amorphous Al2O3 with 7.2 OH/nm², Mo(CO)6 adsorbed on a full inhibitor layer of (dimethylamino)dimethyl(octyl)silane (bound by SiMe2(nOct)(NMe2) + H* → SiC10H23* + C2H7N; 2.7 per nm²), lateral cell area: 1.11 nm² by transition-state theory on rev-vdW-DF2//r2SCAN+rVV10 (remark: not checked against measurements; one patch of a glass that a learned potential made; the slab has a lower form; with estimated vibrations) → Arrhenius activation energy of molecular desorption (250 °C) 0.60 eV, log10 of the rate constant of molecular desorption in s⁻¹ (150 °C) 9.2, log10 of the rate constant of molecular desorption in s⁻¹ (250 °C) 10.6, log10 of the rate constant of molecular desorption in s⁻¹ (350 °C) 11.5